Calculated properties

With r²SCAN+rVV10, we obtain for Au2BiSb3 [R-3] an interband ε2 (0.5 eV) of 64, an interband ε2 (0.75 eV) of 37, an interband ε2 (1 eV) of 31, an interband ε2 (1.25 eV) of 39, an interband ε2 (1.5 eV) of 42 and an interband ε2 (2 eV) of 33.

With HSE06, we obtain for Ag2PbGaF8 [P2/m] a calculated band gap of 1.0 eV.

With r2SCAN, we obtain for the Mössbauer hyperfine parameters of 99Ru in RuPdAs6 [C2/m] an isomer shift against Ru metal (Ru) of -0.33 mm/s, a quadrupole coupling (Ru) of -0.10 mm/s, a field gradient Vzz (Ru) of -1.29 ×10²¹ V/m² and a field gradient's asymmetry (Ru) of 0.92.

With r2SCAN, we obtain for Bi25O35(AsO4) [P1] a formation energy of -1.3 eV/atom.